Relaxed structures from a DFT study of Bi at the Σ7 (111) twist grain boundary in fcc Cu

They can include metastable forms and reference structures, such as a clean host or a free molecule. Learned potentials proposed many of the starting structures, and made any amorphous part.

A periodic cell (BiCu272), relaxed in r2SCAN with the first 42 atoms held:
273
Lattice="10.0342 5.7932 0 -10.0342 5.7932 0 0.9193 1.8469 27.0566" pbc="T T T"
Cu -2.649 2.04 0.041
Cu -4.966 2.892 0.038
Cu 1.723 2.892 0.038
Cu -0.711 3.716 0.015
Cu 5.978 3.716 0.015
Cu -7.898 6.226 0.034
Cu -1.209 6.226 0.034
Cu 5.481 6.226 0.034
Cu -5.994 7.833 0.041
Cu 0.696 7.833 0.041
Cu -1.621 8.685 0.038
Cu 2.634 9.509 0.015
Cu -0.296 1.278 0.087
Cu -3.052 4.601 0.088
Cu 3.637 4.601 0.088
Cu -5.489 5.315 0.107
Cu 1.201 5.315 0.107
Cu 7.89 5.315 0.107
Cu -3.64 7.071 0.087
Cu 3.049 7.071 0.087
Cu 0.293 10.394 0.088
Cu 1.228 2.668 24.914
Cu -2.705 5.989 24.91
Cu 3.984 5.988 24.91
Cu -4.551 7.746 24.891
Cu 2.138 7.746 24.891
Cu 8.828 7.746 24.891
Cu -2.117 8.461 24.914
Cu 4.572 8.461 24.914
Cu 0.64 11.782 24.91
Cu 3.565 3.552 24.982
Cu -0.69 4.374 24.962
Cu -5.063 5.232 24.956
Cu 1.626 5.232 24.956
Cu -6.964 6.836 24.963
Cu -0.274 6.836 24.963
Cu 6.415 6.836 24.963
Cu 0.22 9.345 24.982
Cu 6.91 9.345 24.982
Cu -4.034 10.167 24.962
Cu 2.655 10.167 24.962
Cu -1.718 11.024 24.956
Cu 2.633 1.776 2.113
Cu 0.25 2.62 2.105
Cu -2.139 3.422 2.103
Cu 4.552 3.425 2.103
Cu -4.52 4.253 2.129
Cu 2.168 4.254 2.129
Cu -6.938 5.086 2.109
Cu -0.251 5.085 2.108
Cu 6.44 5.086 2.112
Cu -9.315 5.931 2.124
Cu -2.626 5.932 2.125
Cu 4.065 5.931 2.128
Cu -5.021 6.74 2.126
Cu 1.67 6.738 2.127
Cu 8.357 6.737 2.128
Cu -0.71 7.568 2.113
Cu 5.979 7.567 2.117
Cu -3.093 8.415 2.107
Cu 3.597 8.413 2.106
Cu 1.208 9.216 2.1
Cu -1.176 10.047 2.129
Cu 1.199 1.494 4.17
Cu -1.188 2.314 4.17
Cu -3.573 3.139 4.178
Cu 3.115 3.142 4.173
Cu -5.965 3.973 4.172
Cu 0.72 3.973 4.17
Cu -1.672 4.796 4.167
Cu 5.019 4.798 4.175
Cu -4.055 5.629 4.177
Cu 2.635 5.626 4.183
Cu 9.322 5.625 4.18
Cu 0.242 6.448 4.17
Cu -6.447 6.453 4.171
Cu 6.931 6.45 4.18
Cu -2.143 7.29 4.171
Cu 4.547 7.287 4.178
Cu -4.53 8.113 4.17
Cu 2.161 8.108 4.168
Cu -0.226 8.932 4.17
Cu -2.622 9.769 4.177
Cu 1.676 10.589 4.165
Cu -0.236 1.199 6.228
Cu 1.675 2.855 6.227
Cu -0.72 3.683 6.224
Cu -3.106 4.51 6.231
Cu 3.587 4.508 6.238
Cu -5.489 5.34 6.229
Cu 1.198 5.332 6.231
Cu 7.891 5.338 6.244
Cu -7.88 6.164 6.22
Cu -1.191 6.163 6.219
Cu 5.499 6.165 6.239
Cu -3.574 7.001 6.226
Cu 3.113 6.993 6.236
Cu -5.967 7.822 6.228
Cu 0.725 7.81 6.222
Cu 7.41 7.817 6.239
Cu 5.022 8.649 6.239
Cu -1.662 8.652 6.231
Cu -4.056 9.48 6.236
Cu 2.634 9.475 6.224
Cu 0.245 10.299 6.226
Cu 0.224 2.581 8.273
Cu -2.161 3.398 8.293
Cu 4.545 3.394 8.299
Cu -4.541 4.223 8.297
Cu 2.153 4.211 8.295
Cu -6.921 5.048 8.277
Cu -0.238 5.051 8.28
Cu 6.462 5.055 8.303
Cu -2.621 5.881 8.276
Cu 4.066 5.874 8.297
Cu -4.993 6.715 8.276
Cu 1.681 6.689 8.289
Cu 8.37 6.708 8.305
Cu -7.402 7.533 8.279
Cu -0.71 7.523 8.277
Cu 5.974 7.532 8.304
Cu -3.093 8.373 8.29
Cu 3.582 8.36 8.297
Cu 1.194 9.163 8.267
Cu -1.182 10.014 8.3
Cu 0.718 11.668 8.274
Cu 1.145 1.503 10.28
Cu -1.667 4.77 10.333
Cu -4.038 5.578 10.34
Cu -6.379 6.426 10.292
Cu 0.254 6.409 10.345
Cu -2.152 7.251 10.329
Cu -0.253 8.859 10.346
Cu 1.652 10.485 10.275
Cu -1.22 2.309 10.367
Cu -3.6 3.103 10.373
Cu 3.114 3.097 10.367
Cu 0.711 3.954 10.35
Cu 5.035 4.763 10.352
Cu 2.635 5.56 10.354
Cu 6.946 6.431 10.37
Cu 4.526 7.245 10.354
Cu 2.142 8.039 10.357
Cu -4.513 8.089 10.364
Cu -2.614 9.741 10.367
Cu 4.062 9.721 10.366
Cu -0.717 11.379 10.365
Cu -0.69 3.699 12.437
Cu -3.015 4.435 12.409
Cu 3.655 4.451 12.413
Cu -1.186 6.178 12.351
Cu 5.5 6.171 12.369
Cu -3.584 6.901 12.395
Cu 3.084 6.861 12.412
Cu 9.617 6.985 12.439
Cu -1.754 8.587 12.447
Cu 2.678 9.286 12.444
Cu 0.157 10.117 12.412
Cu 1.629 2.962 12.46
Cu -5.336 5.238 12.469
Cu 1.201 5.334 12.458
Cu 7.876 5.3 12.461
Bi -7.898 6.141 12.505
Cu 0.704 7.769 12.463
Cu 7.357 7.817 12.478
Cu -5.858 7.868 12.479
Cu 4.986 8.588 12.459
Cu -4.016 9.483 12.451
Cu -1.736 3.291 14.582
Cu 0.683 4.128 14.582
Cu -3.644 5.001 14.625
Cu 3.036 5.019 14.625
Cu -5.485 6.615 14.63
Cu 1.183 6.622 14.599
Cu 7.885 6.612 14.588
Cu -3.085 7.485 14.63
Cu 3.601 7.497 14.63
Cu -0.708 8.248 14.593
Cu 5.985 8.24 14.619
Cu -5.078 9.102 14.602
Cu 1.593 9.098 14.618
Cu -2.649 9.908 14.578
Cu 4.037 9.907 14.598
Cu 0.26 1.701 14.692
Cu 2.645 2.497 14.656
Cu -1.229 5.738 14.661
Cu 5.465 5.741 14.675
Cu -0.298 10.798 14.663
Cu 2.131 11.53 14.969
Cu -0.27 3.05 16.693
Cu 2.118 3.867 16.687
Cu -2.178 4.667 16.688
Cu 4.5 4.672 16.694
Cu 0.227 5.511 16.681
Cu 6.922 5.499 16.676
Cu -4.061 6.34 16.697
Cu 9.305 6.342 16.705
Cu 2.611 6.356 16.684
Cu -1.69 7.157 16.686
Cu 4.999 7.163 16.692
Cu -5.992 7.981 16.7
Cu 0.687 7.976 16.691
Cu 7.394 7.977 16.681
Cu -3.617 8.825 16.673
Cu 3.074 8.841 16.681
Cu -1.232 9.625 16.678
Cu 5.485 9.633 16.679
Cu -6.41 5.497 16.781
Cu -8.387 7.201 16.79
Cu 1.129 10.432 16.795
Cu 5.95 4.395 18.744
Cu 4.041 6.053 18.75
Cu 6.433 6.873 18.746
Cu 2.128 7.714 18.748
Cu -2.181 8.528 18.747
Cu 4.519 8.537 18.746
Cu -1.689 11.011 18.749
Cu 1.168 2.761 18.783
Cu -3.119 3.559 18.753
Cu 3.557 3.566 18.756
Cu -0.736 4.403 18.755
Cu -5.011 5.217 18.782
Cu 1.655 5.236 18.751
Cu -2.641 6.046 18.755
Cu -6.943 6.88 18.796
Cu -0.264 6.875 18.756
Cu -4.56 7.704 18.751
Cu 8.824 7.709 18.753
Cu 0.2 9.342 18.787
Cu 2.611 10.186 18.791
Cu 0.693 11.845 18.798
Cu -1.69 3.281 20.818
Cu 0.699 4.126 20.824
Cu -3.593 4.934 20.828
Cu 3.087 4.942 20.817
Cu -1.216 5.763 20.821
Cu 5.473 5.762 20.811
Cu -5.514 6.595 20.83
Cu 1.168 6.602 20.814
Cu 7.86 6.595 20.811
Cu -3.13 7.418 20.809
Cu 3.562 7.424 20.806
Cu 10.25 7.426 20.827
Cu -0.751 8.245 20.829
Cu 5.949 8.248 20.814
Cu -7.432 8.256 20.835
Cu -5.04 9.074 20.814
Cu 1.648 9.072 20.831
Cu -2.649 9.906 20.81
Cu 4.049 9.906 20.828
Cu -0.263 10.729 20.835
Cu 2.129 11.555 20.841
Cu -0.245 3.011 22.871
Cu 2.137 3.842 22.895
Cu -2.161 4.639 22.892
Cu 4.526 4.642 22.886
Cu 0.218 5.49 22.883
Cu 6.906 5.486 22.877
Cu -4.089 6.314 22.871
Cu 2.598 6.318 22.864
Cu -8.385 7.126 22.879
Cu -1.698 7.123 22.873
Cu 4.994 7.124 22.867
Cu -6.008 7.97 22.889
Cu 0.678 7.969 22.889
Cu 7.371 7.968 22.882
Cu -3.592 8.8 22.863
Cu 3.1 8.8 22.869
Cu -1.213 9.63 22.895
Cu 5.484 9.629 22.894
Cu 1.18 10.433 22.896
Cu 3.564 11.279 22.888
Cu -0.749 12.109 22.871

A periodic cell (BiCu272), relaxed in r2SCAN with the first 42 atoms held:
273
Lattice="10.0342 5.7932 0 -10.0342 5.7932 0 0.9193 1.8469 27.0566" pbc="T T T"
Cu -2.649 2.04 0.041
Cu -4.966 2.892 0.038
Cu 1.723 2.892 0.038
Cu -0.711 3.716 0.015
Cu 5.978 3.716 0.015
Cu -7.898 6.226 0.034
Cu -1.209 6.226 0.034
Cu 5.481 6.226 0.034
Cu -5.994 7.833 0.041
Cu 0.696 7.833 0.041
Cu -1.621 8.685 0.038
Cu 2.634 9.509 0.015
Cu -0.296 1.278 0.087
Cu -3.052 4.601 0.088
Cu 3.637 4.601 0.088
Cu -5.489 5.315 0.107
Cu 1.201 5.315 0.107
Cu 7.89 5.315 0.107
Cu -3.64 7.071 0.087
Cu 3.049 7.071 0.087
Cu 0.293 10.394 0.088
Cu 1.228 2.668 24.914
Cu -2.705 5.989 24.91
Cu 3.984 5.988 24.91
Cu -4.551 7.746 24.891
Cu 2.138 7.746 24.891
Cu 8.828 7.746 24.891
Cu -2.117 8.461 24.914
Cu 4.572 8.461 24.914
Cu 0.64 11.782 24.91
Cu 3.565 3.552 24.982
Cu -0.69 4.374 24.962
Cu -5.063 5.232 24.956
Cu 1.626 5.232 24.956
Cu -6.964 6.836 24.963
Cu -0.274 6.836 24.963
Cu 6.415 6.836 24.963
Cu 0.22 9.345 24.982
Cu 6.91 9.345 24.982
Cu -4.034 10.167 24.962
Cu 2.655 10.167 24.962
Cu -1.718 11.024 24.956
Cu 2.633 1.776 2.112
Cu 0.249 2.621 2.104
Cu -2.14 3.424 2.103
Cu 4.552 3.426 2.104
Cu -4.52 4.254 2.129
Cu 2.169 4.254 2.129
Cu -6.939 5.086 2.107
Cu -0.251 5.085 2.108
Cu 6.44 5.087 2.113
Cu -9.316 5.932 2.122
Cu -2.625 5.933 2.124
Cu 4.064 5.931 2.129
Cu -5.02 6.741 2.126
Cu 1.669 6.737 2.128
Cu 8.356 6.739 2.128
Cu -0.71 7.567 2.112
Cu 5.978 7.569 2.118
Cu -3.092 8.416 2.107
Cu 3.597 8.412 2.107
Cu 1.208 9.215 2.1
Cu -1.176 10.047 2.128
Cu 1.198 1.495 4.165
Cu -1.191 2.318 4.169
Cu -3.575 3.142 4.18
Cu 3.116 3.142 4.172
Cu -5.966 3.974 4.17
Cu 0.719 3.974 4.17
Cu -1.673 4.799 4.169
Cu 5.02 4.798 4.177
Cu -4.054 5.63 4.177
Cu 2.634 5.625 4.185
Cu 9.321 5.627 4.176
Cu 0.241 6.447 4.172
Cu -6.447 6.453 4.167
Cu 6.93 6.452 4.181
Cu -2.142 7.289 4.172
Cu 4.545 7.287 4.18
Cu -4.528 8.114 4.17
Cu 2.159 8.106 4.168
Cu -0.228 8.931 4.169
Cu -2.621 9.769 4.178
Cu 1.674 10.589 4.16
Cu -0.24 1.204 6.22
Cu 1.674 2.859 6.221
Cu -0.722 3.689 6.225
Cu -3.105 4.514 6.237
Cu 3.587 4.508 6.241
Cu -5.487 5.341 6.223
Cu 1.197 5.333 6.239
Cu 7.889 5.34 6.242
Cu -7.881 6.166 6.208
Cu -1.191 6.166 6.229
Cu 5.497 6.166 6.241
Cu -3.57 7 6.228
Cu 3.11 6.992 6.239
Cu -5.963 7.823 6.223
Cu 0.721 7.809 6.225
Cu 7.407 7.822 6.241
Cu -1.665 8.65 6.235
Cu 5.019 8.65 6.24
Cu -4.056 9.48 6.24
Cu 2.63 9.472 6.218
Cu 0.24 10.298 6.218
Cu 0.713 11.668 8.249
Cu 0.222 2.585 8.264
Cu -2.159 3.399 8.301
Cu 4.541 3.391 8.302
Cu -4.539 4.224 8.298
Cu 2.15 4.213 8.3
Cu -6.921 5.048 8.254
Cu -0.241 5.053 8.294
Cu 6.455 5.055 8.305
Cu -2.62 5.881 8.294
Cu 4.062 5.874 8.298
Cu -4.99 6.713 8.268
Cu 1.676 6.693 8.299
Cu 8.366 6.711 8.301
Cu -7.402 7.534 8.258
Cu -0.714 7.524 8.294
Cu 5.971 7.533 8.305
Cu -3.098 8.369 8.299
Cu 3.578 8.362 8.296
Cu 1.189 9.167 8.264
Cu -1.19 10.012 8.294
Cu 1.152 1.488 10.251
Cu -6.385 6.427 10.267
Cu 1.669 10.514 10.255
Cu -0.709 11.372 10.338
Cu -1.21 2.298 10.368
Cu -3.594 3.098 10.374
Cu 3.097 3.083 10.366
Cu 0.708 3.946 10.356
Cu -1.667 4.766 10.36
Cu 5.022 4.76 10.356
Cu -4.04 5.581 10.351
Cu 2.633 5.565 10.361
Cu 0.251 6.411 10.366
Cu 6.944 6.424 10.371
Cu 4.523 7.25 10.353
Cu -2.156 7.255 10.36
Cu -4.527 8.083 10.369
Cu 2.14 8.057 10.36
Cu -0.249 8.872 10.352
Cu -2.619 9.74 10.368
Cu 4.062 9.736 10.351
Cu -7.874 6.18 12.076
Cu 1.615 2.816 12.421
Cu -3.056 4.436 12.417
Cu 3.63 4.424 12.418
Cu -5.462 5.3 12.424
Cu 1.212 5.29 12.449
Cu -1.194 6.177 12.384
Cu 5.498 6.176 12.372
Cu -3.619 6.912 12.418
Cu 3.063 6.896 12.414
Cu 9.76 6.91 12.375
Cu -5.974 7.803 12.45
Cu 4.977 8.609 12.44
Cu 2.665 9.417 12.395
Cu -4.029 9.465 12.429
Cu 0.282 10.217 12.351
Cu -0.687 3.664 12.455
Cu 7.909 5.302 12.458
Cu 0.706 7.789 12.462
Cu 7.408 7.804 12.469
Cu -1.715 8.624 12.46
Bi 2.112 11.563 14.538
Cu 0.134 1.796 14.632
Cu 2.658 2.625 14.608
Cu -1.775 3.324 14.594
Cu 0.68 4.146 14.582
Cu -3.612 5.006 14.646
Cu 3.057 5.049 14.629
Cu 1.173 6.576 14.59
Cu 7.852 6.608 14.587
Cu -5.361 6.673 14.585
Cu -3.042 7.482 14.642
Cu 3.626 7.462 14.637
Cu -0.711 8.207 14.612
Cu 5.998 8.215 14.598
Cu 1.606 8.951 14.583
Cu -5.067 9.117 14.582
Cu 4.154 9.833 14.567
Cu -2.698 9.892 14.568
Cu -0.437 10.716 14.598
Cu -1.223 5.733 14.694
Cu 5.468 5.739 14.677
Cu -0.276 3.06 16.7
Cu 2.118 3.883 16.691
Cu -2.177 4.668 16.718
Cu 4.501 4.675 16.694
Cu 0.227 5.512 16.703
Cu 6.92 5.49 16.678
Cu -4.06 6.34 16.709
Cu 9.295 6.333 16.681
Cu 2.609 6.359 16.692
Cu -1.691 7.15 16.717
Cu 5.01 7.158 16.697
Cu -5.994 7.993 16.685
Cu 0.688 7.967 16.699
Cu 7.398 7.972 16.681
Cu -3.625 8.819 16.676
Cu 3.089 8.823 16.683
Cu -1.243 9.612 16.68
Cu 5.496 9.625 16.685
Cu -6.402 5.496 16.758
Cu -8.403 7.228 16.77
Cu 1.124 10.419 16.767
Cu 5.949 4.393 18.746
Cu 6.435 6.872 18.749
Cu 8.826 7.705 18.749
Cu -1.69 11.012 18.746
Cu 1.169 2.764 18.779
Cu -3.119 3.553 18.762
Cu 3.557 3.567 18.755
Cu -0.736 4.403 18.771
Cu -5.018 5.213 18.776
Cu 1.655 5.238 18.761
Cu -2.646 6.044 18.773
Cu 4.04 6.052 18.753
Cu -6.947 6.879 18.775
Cu -0.265 6.876 18.772
Cu -4.567 7.703 18.752
Cu 2.126 7.715 18.755
Cu -2.187 8.528 18.756
Cu 4.519 8.533 18.751
Cu 0.198 9.346 18.778
Cu 2.608 10.186 18.772
Cu 0.693 11.845 18.774
Cu -1.69 3.278 20.823
Cu 0.701 4.123 20.828
Cu -3.599 4.931 20.83
Cu 3.088 4.939 20.821
Cu -1.217 5.762 20.831
Cu 5.473 5.762 20.813
Cu -5.519 6.594 20.824
Cu 1.168 6.602 20.822
Cu 7.861 6.596 20.81
Cu -3.133 7.419 20.816
Cu 3.56 7.422 20.809
Cu 10.252 7.423 20.82
Cu -0.75 8.249 20.829
Cu 5.947 8.246 20.819
Cu -7.43 8.251 20.83
Cu -5.04 9.073 20.815
Cu 1.647 9.074 20.827
Cu -2.648 9.909 20.812
Cu 4.044 9.905 20.824
Cu -0.261 10.732 20.828
Cu 2.128 11.555 20.832
Cu -0.244 3.009 22.871
Cu 2.138 3.84 22.896
Cu -2.163 4.639 22.893
Cu 4.527 4.641 22.887
Cu 0.218 5.489 22.886
Cu 6.907 5.487 22.878
Cu -4.091 6.314 22.87
Cu 2.599 6.317 22.866
Cu -8.385 7.125 22.877
Cu -1.698 7.125 22.875
Cu 4.993 7.124 22.869
Cu -6.007 7.969 22.888
Cu 0.678 7.97 22.89
Cu 7.37 7.968 22.884
Cu -3.591 8.802 22.864
Cu 3.098 8.8 22.868
Cu -1.211 9.633 22.895
Cu 5.481 9.629 22.895
Cu 1.18 10.434 22.894
Cu 3.563 11.278 22.886
Cu -0.748 12.11 22.869

A periodic cell (BiCu272), relaxed in r2SCAN with the first 42 atoms held:
273
Lattice="10.0342 5.7932 0 -10.0342 5.7932 0 0.9193 1.8469 27.0566" pbc="T T T"
Cu -2.649 2.04 0.041
Cu -4.966 2.892 0.038
Cu 1.723 2.892 0.038
Cu -0.711 3.716 0.015
Cu 5.978 3.716 0.015
Cu -7.898 6.226 0.034
Cu -1.209 6.226 0.034
Cu 5.481 6.226 0.034
Cu -5.994 7.833 0.041
Cu 0.696 7.833 0.041
Cu -1.621 8.685 0.038
Cu 2.634 9.509 0.015
Cu -0.296 1.278 0.087
Cu -3.052 4.601 0.088
Cu 3.637 4.601 0.088
Cu -5.489 5.315 0.107
Cu 1.201 5.315 0.107
Cu 7.89 5.315 0.107
Cu -3.64 7.071 0.087
Cu 3.049 7.071 0.087
Cu 0.293 10.394 0.088
Cu 1.228 2.668 24.914
Cu -2.705 5.989 24.91
Cu 3.984 5.988 24.91
Cu -4.551 7.746 24.891
Cu 2.138 7.746 24.891
Cu 8.828 7.746 24.891
Cu -2.117 8.461 24.914
Cu 4.572 8.461 24.914
Cu 0.64 11.782 24.91
Cu 3.565 3.552 24.982
Cu -0.69 4.374 24.962
Cu -5.063 5.232 24.956
Cu 1.626 5.232 24.956
Cu -6.964 6.836 24.963
Cu -0.274 6.836 24.963
Cu 6.415 6.836 24.963
Cu 0.22 9.345 24.982
Cu 6.91 9.345 24.982
Cu -4.034 10.167 24.962
Cu 2.655 10.167 24.962
Cu -1.718 11.024 24.956
Cu 2.623 1.794 2.115
Cu 0.241 2.639 2.106
Cu -2.149 3.441 2.102
Cu 4.541 3.441 2.106
Cu -4.531 4.272 2.128
Cu 2.159 4.271 2.132
Cu -6.949 5.105 2.108
Cu -0.259 5.103 2.109
Cu 6.429 5.102 2.109
Cu -9.325 5.95 2.123
Cu -2.635 5.948 2.124
Cu 4.054 5.948 2.127
Cu -5.031 6.758 2.127
Cu 1.66 6.755 2.128
Cu 8.346 6.756 2.125
Cu -0.72 7.584 2.113
Cu 5.967 7.585 2.114
Cu -3.104 8.43 2.106
Cu 3.587 8.431 2.106
Cu 1.198 9.234 2.103
Cu -1.186 10.064 2.128
Cu 1.18 1.53 4.172
Cu -1.208 2.35 4.166
Cu -3.595 3.175 4.17
Cu 3.096 3.175 4.18
Cu -5.987 4.011 4.17
Cu 0.704 4.007 4.176
Cu -1.688 4.829 4.167
Cu 5 4.83 4.175
Cu -4.074 5.664 4.177
Cu 2.616 5.661 4.184
Cu 9.303 5.661 4.174
Cu -6.467 6.489 4.173
Cu 0.224 6.484 4.174
Cu 6.909 6.483 4.172
Cu -2.162 7.319 4.17
Cu 4.526 7.321 4.176
Cu -4.551 8.145 4.175
Cu 2.141 8.143 4.17
Cu -0.247 8.966 4.17
Cu -2.643 9.799 4.172
Cu 1.656 10.626 4.166
Cu -0.265 1.251 6.224
Cu 1.648 2.904 6.24
Cu -0.742 3.728 6.227
Cu -3.131 4.56 6.221
Cu 3.559 4.558 6.241
Cu -5.515 5.394 6.228
Cu 1.173 5.385 6.238
Cu 7.857 5.386 6.227
Cu -7.909 6.219 6.225
Cu -1.217 6.209 6.224
Cu 5.468 6.214 6.234
Cu -3.603 7.048 6.231
Cu 3.082 7.045 6.238
Cu -5.996 7.872 6.24
Cu 0.696 7.867 6.228
Cu 7.375 7.871 6.221
Cu -1.695 8.696 6.227
Cu 4.989 8.702 6.229
Cu -4.086 9.527 6.238
Cu 2.604 9.53 6.225
Cu 0.214 10.352 6.221
Cu 0.2 2.629 8.295
Cu -2.195 3.465 8.277
Cu 4.507 3.461 8.307
Cu -4.572 4.29 8.283
Cu 2.118 4.278 8.304
Cu -6.942 5.127 8.274
Cu -0.267 5.103 8.288
Cu 6.418 5.12 8.297
Cu -2.661 5.94 8.276
Cu 4.025 5.944 8.296
Cu -5.037 6.782 8.296
Cu 1.64 6.768 8.299
Cu 8.311 6.787 8.266
Cu -7.438 7.595 8.303
Cu -0.751 7.578 8.273
Cu 5.925 7.604 8.288
Cu -3.136 8.432 8.296
Cu 3.541 8.435 8.293
Cu 1.16 9.252 8.28
Cu -1.232 10.078 8.277
Cu 0.682 11.741 8.272
Cu -1.267 2.396 10.341
Cu -1.712 4.843 10.328
Cu -4.098 5.659 10.338
Cu -2.213 7.315 10.335
Cu 4.469 7.339 10.348
Cu -0.31 8.917 10.294
Cu 1.694 10.655 10.28
Cu -0.805 11.515 10.273
Cu 1.148 1.541 10.358
Cu -3.643 3.183 10.351
Cu 3.066 3.168 10.376
Cu 0.676 4.003 10.364
Cu 4.981 4.853 10.354
Cu 2.581 5.649 10.355
Cu -6.452 6.507 10.365
Cu 0.203 6.471 10.357
Cu 6.867 6.525 10.352
Cu 2.097 8.149 10.365
Cu -4.575 8.169 10.377
Cu -2.677 9.815 10.365
Cu 4.032 9.809 10.354
Cu -0.385 1.393 12.39
Cu -0.749 3.818 12.442
Cu -3.107 4.532 12.373
Cu 3.578 4.532 12.389
Cu -5.512 5.354 12.447
Cu 7.687 5.439 12.442
Cu -1.276 6.253 12.372
Cu 5.386 6.293 12.39
Cu -7.82 6.369 12.427
Cu -3.705 6.978 12.405
Cu 3.008 6.985 12.405
Cu 1.599 2.933 12.46
Cu 1.168 5.348 12.457
Cu 0.674 7.749 12.478
Cu -5.979 7.909 12.481
Cu 7.333 7.904 12.47
Cu -1.871 8.61 12.47
Cu 4.972 8.695 12.456
Cu 2.713 9.485 12.461
Cu -4.115 9.568 12.459
Bi 0.211 10.366 12.515
Cu 2.655 2.361 14.59
Cu -1.69 3.213 14.587
Cu 0.728 4.041 14.574
Cu -3.604 4.921 14.644
Cu -1.171 5.643 14.647
Cu 5.534 5.64 14.647
Cu 1.236 6.542 14.607
Cu -5.465 6.555 14.581
Cu 7.934 6.568 14.609
Cu -3.037 7.389 14.637
Cu 3.677 7.386 14.633
Cu -0.692 8.142 14.634
Cu 6.014 8.164 14.604
Cu -5.047 9.007 14.613
Cu -2.612 9.839 14.589
Cu 4.092 9.842 14.584
Cu 0.315 1.587 14.665
Cu 3.085 4.915 14.655
Cu 1.694 8.968 14.67
Cu 2.186 11.436 14.717
Cu -0.272 10.708 14.95
Cu -0.233 2.981 16.678
Cu 2.156 3.774 16.668
Cu -2.145 4.605 16.689
Cu 4.549 4.604 16.692
Cu -6.406 5.43 16.699
Cu 0.267 5.438 16.677
Cu 6.973 5.431 16.68
Cu -4.051 6.274 16.686
Cu 2.65 6.281 16.691
Cu -8.343 7.086 16.712
Cu -1.663 7.071 16.703
Cu 5.052 7.08 16.689
Cu -5.968 7.914 16.68
Cu 0.726 7.915 16.706
Cu 7.42 7.929 16.691
Cu -3.585 8.749 16.679
Cu 3.14 8.753 16.694
Cu 5.513 9.565 16.677
Cu 9.324 6.322 16.789
Cu -1.214 9.525 16.771
Cu 1.236 10.385 16.791
Cu 1.197 2.691 18.747
Cu 3.585 3.513 18.746
Cu 1.684 5.173 18.743
Cu -4.541 7.651 18.748
Cu -4.051 10.134 18.747
Cu -3.1 3.517 18.757
Cu -0.709 4.353 18.751
Cu -5.001 5.165 18.755
Cu -2.627 5.992 18.757
Cu 4.072 5.996 18.751
Cu -6.921 6.82 18.757
Cu -0.235 6.824 18.757
Cu 6.467 6.821 18.751
Cu 2.161 7.658 18.755
Cu 8.843 7.677 18.781
Cu -2.161 8.465 18.778
Cu 4.557 8.475 18.751
Cu 0.244 9.299 18.798
Cu 2.654 10.131 18.786
Cu -1.664 10.962 18.786
Cu 0.729 11.793 18.799
Cu -1.676 3.255 20.827
Cu 0.718 4.083 20.81
Cu -3.584 4.902 20.825
Cu 3.105 4.903 20.814
Cu -1.2 5.729 20.818
Cu 5.493 5.725 20.813
Cu -5.503 6.558 20.815
Cu 1.188 6.562 20.812
Cu 7.878 6.563 20.826
Cu -3.117 7.38 20.818
Cu 3.584 7.384 20.809
Cu 10.271 7.392 20.825
Cu -7.414 8.215 20.815
Cu -0.728 8.21 20.834
Cu 5.971 8.213 20.819
Cu -5.023 9.038 20.812
Cu 1.673 9.036 20.834
Cu -2.631 9.87 20.826
Cu 4.072 9.868 20.825
Cu -0.239 10.695 20.844
Cu 2.152 11.518 20.835
Cu -0.235 2.993 22.868
Cu 2.146 3.821 22.889
Cu -2.154 4.625 22.892
Cu 4.535 4.623 22.886
Cu 0.227 5.469 22.878
Cu 6.915 5.468 22.883
Cu -4.084 6.296 22.869
Cu 2.608 6.297 22.864
Cu -8.374 7.108 22.875
Cu -1.689 7.105 22.876
Cu 5.004 7.106 22.869
Cu 0.689 7.949 22.889
Cu -6 7.95 22.882
Cu 7.38 7.952 22.888
Cu -3.584 8.782 22.867
Cu 3.112 8.78 22.869
Cu -1.201 9.612 22.899
Cu 5.493 9.611 22.895
Cu 1.193 10.415 22.899
Cu 3.574 11.26 22.884
Cu -0.737 12.093 22.874
